DFT results

Crystal & Space group & System & Functional & Remark & Result \\
\hline
Cu-Al compound Cu2Al3 & P-3m1 & off-center Cl on Al's site, the 1a Al site & r2SCAN & - & ΔV$_{rel}$, 180-site supercell 11.8 Å^3; minimum interatomic distance between the defect atom and Cu 2.55 angstrom; distance of the Cl defect atom from the centre of its site 1.09 angstrom; Bader charge of the Cl defect atom -0.91 e \\
hcp Co & P63/mmc & Hf on Co's site & RPBE & this method missed its lab check & V$_{rel}$ 9.4 Å^3; dE_f/dε for biaxial strain in the (001) plane, tension positive -148 meV/%; dE_f/dε (uniaxial stress ∥ [100], tensile ε > 0) -42 meV/% \\
titanium disilicide & Fddd & H$_{i}$, other low-energy H position, 2 Si + 2 Ti coordination, distance to nearest ideal Si site 1.50 Å & r2SCAN & rough, from a coarse k-mesh & V$_{rel}$ 2.3 Å^3 \\
Cu3Al & Pmmn & Cu on Al's site, with the a axis shorter than b & r2SCAN & - & ΔV$_{rel}$, 192-site supercell -2.4 Å^3; minimum interatomic distance between the defect atom and Cu 2.55 angstrom; Bader charge of the Cu defect atom 0.01 e \\
nickel & - & Va$_{Ni}$-Pt$_{Ni}$ associate, lowest-energy state along the hop path & RPBE & a rival form or path lies close; this method missed its lab check & V$_{rel}$ 1.5 Å^3 \\
3C-carborundum & - & O$_{C}$, lowest-energy configuration for each charge state & HSE06 & not checked against measurements & relaxation volume in charge state +2 with the Fermi level at the valence band maximum -1.6 Å^3; defect relaxation volume in charge state +2 at E$_F$ = E$_{CBM}$ -2.4 Å^3; rate of change of the formation energy with equibiaxial tensile strain in (001), charge +2, Fermi level at the top of the valence band 30 meV/%; strain derivative of the defect formation energy under uniaxial tension along [110], charge state +2, Fermi level at the VBM 16 meV/% \\
aluminium nitride & - & Va$_{N}$-Mg$_{Al}$ associate, lowest-energy configuration for each charge state & DD-r2SCAN & not checked against measurements & Ω$_{rel}$ at q = 0 2.7 Å^3; slope of the defect formation energy versus biaxial strain in the (001) plane (tensile positive) for charge state 0 -77 meV/%; rate of change of the formation energy with uniaxial-stress tensile strain along [100], q = 0, lowest value over orientations -30 meV/%; maximum ∂E$_{form}$/∂ε over orientations, uniaxial tension along [100] with lateral relaxation, charge state 0 -23 meV/% \\
diamond cubic Si & Fd-3m & B on Si's site next to interstitial Co, in its lowest form at each charge & DD-r2SCAN & - & Ω$_{rel}$ at q = 0 -13.5 Å^3; slope of the defect formation energy versus biaxial strain in the (001) plane (tensile positive) for charge state 0 105 meV/%; rate of change of the formation energy with uniaxial-stress tensile strain along [110], q = 0, lowest value over orientations 38 meV/%; maximum ∂E$_{form}$/∂ε over orientations, uniaxial tension along [110] with lateral relaxation, charge state 0 61 meV/% \\
wurtzite GaN & P63mc & P on N's site next to interstitial H, in its lowest form at each charge & r2SCAN & not checked against measurements & relaxation volume in charge state +1 with the Fermi level at the valence band maximum 20.7 Å^3; defect relaxation volume in charge state +1 at E$_F$ = E$_{CBM}$ 26.4 Å^3; rate of change of the formation energy with equibiaxial tensile strain in (001), charge +1, Fermi level at the top of the valence band -379 meV/%; strain derivative of the defect formation energy for uniaxial stress along [100] (tensile strain positive), charge state +1, E$_F$ at the VBM, minimum over defect orientations -130 meV/%; formation energy change per unit tensile strain under [100] uniaxial stress, highest value over orientations, q = +1, E$_F$ at the valence band maximum -127 meV/% \\
α-aluminum(III) oxide & R$\bar{3}$c & O$_{i}$, lowest-energy configuration for each charge state & r2SCAN & not checked against measurements & Ω$_{rel}$ at q = 0 7.7 Å^3; slope of the defect formation energy versus biaxial strain in the (001) plane (tensile positive) for charge state 0 -221 meV/%; rate of change of the formation energy with uniaxial-stress tensile strain along [100], q = 0, lowest value over orientations -99 meV/%; maximum ∂E$_{form}$/∂ε over orientations, uniaxial tension along [100] with lateral relaxation, charge state 0 -37 meV/% \\
nickel disilicide & Fm$\bar{3}$m & Hf$_{Ni}$ & RPBE & not checked against measurements & V$_{rel}$ 22.8 Å^3; dE_f/dε for biaxial strain in the (001) plane, tension positive -114 meV/%; dE_f/dε (uniaxial stress ∥ [100], tensile ε > 0) -33 meV/% \\
rutile tin(IV) oxide & - & Ru$_{Sn}$, lowest-energy configuration for each charge state & HSE06 & not checked against measurements & Ω$_{rel}$ at q = 0 -4.6 Å^3 \\
Al2La & Fd-3m & interstitial Al & r2SCAN & another form may be the real one & ΔV$_{rel}$, 192-site supercell 38.8 Å^3; minimum interatomic distance between the defect atom and Al 2.42 angstrom \\
Al & Fm-3m & P on Al's site & r2SCAN & - & ΔV$_{rel}$, 216-site supercell -1.7 Å^3; minimum interatomic distance between the defect atom and Al 2.81 angstrom \\
zirconium disilicide & Cmcm & Va$_{Si}$, 4c Si position, closest atom Si at 2.39 Å & r2SCAN & - & ΔV$_{rel}$, 216-site supercell -4.7 Å^3; shortest vacancy–Si distance 2.09 angstrom \\
bixbyite In2O3 & Ia-3 & interstitial Ar, in the lowest form on its migration path & PBEsol & not checked against measurements & Ω$_{rel}$ at q = 0 20.9 Å^3 \\
ordered Hf$_{0.5}$Zr$_{0.5}$O$_2$ & Pc & Ca$_{i}$, atomically ordered alloy, minimum-energy site along the migration pathway & r2SCAN & depends on the cell's size; a rival form or path lies close; not checked against measurements & relaxation volume in charge state +2 with the Fermi level at the valence band maximum 20.2 Å^3; defect relaxation volume in charge state +2 at E$_F$ = E$_{CBM}$ 24.4 Å^3 \\
α-quartz silicon(IV) oxide & - & O$_{i}$-H$_{i}$ associate, lowest-energy configuration for each charge state & DD-r2SCAN & not checked against measurements & relaxation volume in charge state -1 with the Fermi level at the valence band maximum 22.1 Å^3; defect relaxation volume in charge state -1 at E$_F$ = E$_{CBM}$ 1.5 Å^3; rate of change of the formation energy with equibiaxial tensile strain in (001), charge -1, Fermi level at the top of the valence band -84 meV/%; strain derivative of the defect formation energy for uniaxial stress along [100] (tensile strain positive), charge state -1, E$_F$ at the VBM, minimum over defect orientations -50 meV/%; formation energy change per unit tensile strain under [100] uniaxial stress, highest value over orientations, q = -1, E$_F$ at the valence band maximum -8 meV/% \\
α-quartz germanium(IV) oxide & P3$_1$21 & H$_{i}$-F$_{O}$ associate, lowest-energy configuration for each charge state & HSE06 & not checked against measurements & Ω$_{rel}$ at q = 0 14.2 Å^3; slope of the defect formation energy versus biaxial strain in the (001) plane (tensile positive) for charge state 0 -31 meV/%; rate of change of the formation energy with uniaxial-stress tensile strain along [100], q = 0, lowest value over orientations -29 meV/%; maximum ∂E$_{form}$/∂ε over orientations, uniaxial tension along [100] with lateral relaxation, charge state 0 2 meV/% \\
monoclinic HfO2 & P21/c & Cr on Hf's site, in its lowest form at each charge & HSE06 & not checked against measurements & relaxation volume in charge state -2 with the Fermi level at the valence band maximum 4.0 Å^3; defect relaxation volume in charge state -2 at E$_F$ = E$_{CBM}$ 3.9 Å^3 \\
boron nitride & F$\bar{4}$3m & Va$_{N}$-C$_{B}$ associate, lowest-energy configuration for each charge state & DD-r2SCAN & not checked against measurements & relaxation volume in charge state +1 with the Fermi level at the valence band maximum -1.6 Å^3; defect relaxation volume in charge state +1 at E$_F$ = E$_{CBM}$ -1.0 Å^3; rate of change of the formation energy with equibiaxial tensile strain in (001), charge +1, Fermi level at the top of the valence band 66 meV/%; strain derivative of the defect formation energy for uniaxial stress along [110] (tensile strain positive), charge state +1, E$_F$ at the VBM, minimum over defect orientations -27 meV/%; formation energy change per unit tensile strain under [110] uniaxial stress, highest value over orientations, q = +1, E$_F$ at the valence band maximum 94 meV/% \\
indium gallium zinc oxide & P2/m & Va$_{In}$-Ga$_{Zn}$ associate, ordered cation distribution, stable (not metastable) configuration for each charge state & DD-r2SCAN & not checked against measurements & relaxation volume in charge state -2 with the Fermi level at the valence band maximum -1.1 Å^3; defect relaxation volume in charge state -2 at E$_F$ = E$_{CBM}$ -8.5 Å^3; rate of change of the formation energy with equibiaxial tensile strain in (001), charge -2, Fermi level at the top of the valence band 33 meV/%; strain derivative of the defect formation energy under uniaxial tension along [100], charge state -2, Fermi level at the VBM 31 meV/% \\
B2 nickel monoaluminide & - & Y$_{Al}$ & PBEsol & not checked against measurements & V$_{rel}$ 13.9 Å^3; dE_f/dε for biaxial strain in the (001) plane, tension positive -104 meV/%; dE_f/dε (uniaxial stress ∥ [100], tensile ε > 0) -31 meV/% \\
nickel monosilicide & Pnma & silicon vacancy hopping, host-atom diffusion, axes chosen so that c > a > b & r2SCAN & - & relaxation volume in the lowest-energy state -5.1 Å^3; relaxation volume ΔV$_{rel}$ at the transition state -0.1 Å^3 \\